formula  space group  functional  remark  density of states within about 0.4 eV of the Fermi level [states/eV per atom]
Mg2Ga  R32  r2SCAN+D3(BJ)-ATM  doubtful  0.333
trigonal Nb2TiSiC4  P3m1  DFT-HSE06  -  0.311